DFT results

β-NaFeO2-type LiGaSe2; DD-RSH-CAM with spin-orbit coupling; computed excess of the least direct gap over the band gap by DD-RSH-CAM 0.00 eV
CaZn2N2 (P-3m1); DD-RSH-CAM with spin-orbit coupling; computed excess of the least direct gap over the band gap by DD-RSH-CAM 0.00 eV
ordered MgTe0.75Se0.25 (P-4m2); DD-RSH-CAM with spin-orbit coupling; computed excess of the least direct gap over the band gap by DD-RSH-CAM 0.00 eV
LiNbO3-type ZnSnO3 (R3c); DD-RSH-CAM with spin-orbit coupling; computed excess of the least direct gap over the band gap by DD-RSH-CAM 0.03 eV
Ho3ScO6 (R-3); DD-RSH-CAM (remark: 4f levels left out); computed excess of the least direct gap over the band gap by DD-RSH-CAM 0.01 eV
La3Ga5SiO14 (P3); DD-RSH-CAM with spin-orbit coupling; computed excess of the least direct gap over the band gap by DD-RSH-CAM 0.01 eV
CaGe2O5 (P-1); DD-RSH-CAM with spin-orbit coupling; computed excess of the least direct gap over the band gap by DD-RSH-CAM 0.04 eV
Sr2SbCl (I41/amd); DD-RSH-CAM with spin-orbit coupling; computed excess of the least direct gap over the band gap by DD-RSH-CAM 0.00 eV
CuZn2GaS4 (I-42m); DD-RSH-CAM with spin-orbit coupling; computed excess of the least direct gap over the band gap by DD-RSH-CAM 0.00 eV
La3BiO7 (Cmcm); DD-RSH-CAM with spin-orbit coupling; computed excess of the least direct gap over the band gap by DD-RSH-CAM 0.22 eV
Ti2SnO6 (P42/mnm); DD-RSH-CAM with spin-orbit coupling; computed excess of the least direct gap over the band gap by DD-RSH-CAM 0.00 eV
La2Sn2O7 pyrochlore; DD-RSH-CAM with spin-orbit coupling; computed excess of the least direct gap over the band gap by DD-RSH-CAM 0.00 eV